gaseous Ru(allyl)2(cod), name: bis(allyl)(1,5-cyclooctadiene)ruthenium | binary-encounter-Bethe (BEB) theory on Hartree-Fock orbitals with an ωB97M-V threshold (remark: not checked against measurements; Hartree-Fock's electronic state may differ from DFT's) | total electron-impact ionization cross section at 8 eV 0.128 Å² | total electron-impact ionization cross section at 10 eV 0.933 Å² | total electron-impact ionization cross section at 12 eV 2.79 Å² | total electron-impact ionization cross section at 15 eV 6.70 Å² | total electron-impact ionization cross section at 20 eV 14.9 Å² | total electron-impact ionization cross section at 30 eV 27.2 Å²
gaseous In(NH2)2, name: diamidoindium | binary-encounter-Bethe (BEB) theory on Hartree-Fock orbitals with an ωB97M-V threshold (remark: not checked against measurements) | total electron-impact ionization cross section at 8 eV 0.0390 Å² | total electron-impact ionization cross section at 10 eV 0.328 Å² | total electron-impact ionization cross section at 12 eV 0.934 Å² | total electron-impact ionization cross section at 15 eV 2.01 Å² | total electron-impact ionization cross section at 20 eV 3.89 Å² | total electron-impact ionization cross section at 30 eV 6.42 Å²
gaseous Rh(MeCp)(C4H6), name: (butadiene)(methylcyclopentadienyl)rhodium | binary-encounter-Bethe (BEB) theory on Hartree-Fock orbitals with an ωB97M-V threshold (remark: not checked against measurements; Hartree-Fock's electronic state may differ from DFT's) | total electron-impact ionization cross section at 8 eV 0.220 Å² | total electron-impact ionization cross section at 10 eV 1.06 Å² | total electron-impact ionization cross section at 12 eV 2.34 Å² | total electron-impact ionization cross section at 15 eV 5.02 Å² | total electron-impact ionization cross section at 20 eV 10.7 Å² | total electron-impact ionization cross section at 30 eV 19.4 Å²
gaseous GaMe(AsH3), name: (arsine)(methyl)gallium | binary-encounter-Bethe (BEB) theory on Hartree-Fock orbitals with an ωB97M-V threshold (remark: not checked against measurements) | total electron-impact ionization cross section at 8 eV 0.168 Å² | total electron-impact ionization cross section at 10 eV 0.831 Å² | total electron-impact ionization cross section at 12 eV 1.64 Å² | total electron-impact ionization cross section at 15 eV 3.10 Å² | total electron-impact ionization cross section at 20 eV 6.05 Å² | total electron-impact ionization cross section at 30 eV 9.51 Å²
gaseous Hf(NH2)3, name: triamidohafnium | binary-encounter-Bethe (BEB) theory on Hartree-Fock orbitals with an ωB97M-V threshold (remark: not checked against measurements; Hartree-Fock's electronic state may differ from DFT's) | total electron-impact ionization cross section at 8 eV 0.610 Å² | total electron-impact ionization cross section at 10 eV 1.10 Å² | total electron-impact ionization cross section at 12 eV 1.98 Å² | total electron-impact ionization cross section at 15 eV 3.46 Å² | total electron-impact ionization cross section at 20 eV 6.11 Å² | total electron-impact ionization cross section at 30 eV 9.58 Å²
gaseous Cr(acac)2, name: bis(acetylacetonato)chromium | binary-encounter-Bethe (BEB) theory on Hartree-Fock orbitals with an ωB97M-V threshold (remark: not checked against measurements; Hartree-Fock's electronic state may differ from DFT's) | total electron-impact ionization cross section at 8 eV 0.0501 Å² | total electron-impact ionization cross section at 10 eV 0.488 Å² | total electron-impact ionization cross section at 12 eV 1.25 Å² | total electron-impact ionization cross section at 15 eV 3.16 Å² | total electron-impact ionization cross section at 20 eV 8.88 Å² | total electron-impact ionization cross section at 30 eV 18.5 Å²
gaseous SiCl2(NHtBu), name: (tert-butylamido)dichlorosilicon | binary-encounter-Bethe (BEB) theory on Hartree-Fock orbitals with an ωB97M-V threshold (remark: not checked against measurements) | total electron-impact ionization cross section at 8 eV 0.0178 Å² | total electron-impact ionization cross section at 10 eV 0.293 Å² | total electron-impact ionization cross section at 12 eV 0.645 Å² | total electron-impact ionization cross section at 15 eV 2.27 Å² | total electron-impact ionization cross section at 20 eV 7.00 Å² | total electron-impact ionization cross section at 30 eV 14.0 Å²
gaseous GaMe(NEt2), name: (diethylamido)(methyl)gallium | binary-encounter-Bethe (BEB) theory on Hartree-Fock orbitals with an ωB97M-V threshold (remark: not checked against measurements) | total electron-impact ionization cross section at 8 eV 0.160 Å² | total electron-impact ionization cross section at 10 eV 0.630 Å² | total electron-impact ionization cross section at 12 eV 1.29 Å² | total electron-impact ionization cross section at 15 eV 2.82 Å² | total electron-impact ionization cross section at 20 eV 6.94 Å² | total electron-impact ionization cross section at 30 eV 12.9 Å²